First-principles data

formula	space group	system	method	remark	result	experimental value
rutile germanium dioxide	P4$_{2}$/mnm	-	r2SCAN	doubtful: two programs disagree under PBEsol	single-crystal elastic constant C12 188.6 GPa; VRH Poisson's ratio 0.252; polycrystalline P-wave velocity 8.596 km/s	C12 = 188.2 GPa (rutile structure, 298 K), Poisson's ratio = 0.256 (rutile, 293 K, Hill average of single-crystal elastic constants, ultrasonic pulse), longitudinal speed of sound = 8.56 km/s (rutile, 293 K, Hill average of single-crystal elastic constants, ultrasonic pulse)
BaPbZn2Sb2F2	P4mm	1 + 1 superlattice	vdW-DF-C09	-	formation energy from the elements -1.4 eV atom⁻¹	-